Li2LaAlO4 [I-42m], +1.6% isotropic strain within the (110) plane
functional: DFT (r2SCAN)
static dielectric constant: 14.1

InGaTe5 [I-4]
functional: DFT-PBEsol
remark: doubtful
static dielectric constant: 25.8

ZnHOF [R3m], relaxed from the Cm phase
functional: DFT-PBEsol
static dielectric constant: 7.8

LuInO3 [P2_1/m], fixed LuYO3 cell
functional: DFT-PBEsol
static dielectric constant: 12.9

LiIBr2 [R-3m]
functional: DFT (r2SCAN)
remark: doubtful
static dielectric constant: 14.3

magnesium aluminum oxide spinel [Fd-3m], +2.4% [111] uniaxial strain
functional: DFT-PBEsol
static dielectric constant: 8.6
observed: unstrained MgAl2O4 (spinel, Fd-3m): static permittivity = 8.4 (single crystal, 298 K, at 1 MHz)

K2PtSe2 [Immm], +0.75% shear strain between [100] and [010]
functional: DFT-PBEsol
static dielectric constant: 10.2

Hf2TiSnC4 [P3m1]
functional: DFT-PBEsol
remark: doubtful
static dielectric constant: 21.1

Li2NaTaS4 [P-42m], +4.5% biaxial strain in the (001) plane
functional: DFT-PBEsol
static dielectric constant: 3.8

BeCdZn2Te4 [R3m]
functional: DFT-PBEsol
remark: doubtful
static dielectric constant: 11.0

Pt2BrCl5I2 [Cm]
functional: r2SCAN+D3(BJ)
remark: doubtful
static dielectric constant: 9.8

BaSr3Mg2SbAs3 [Cm]
functional: DFT-PBEsol
remark: doubtful
static dielectric constant: 16.4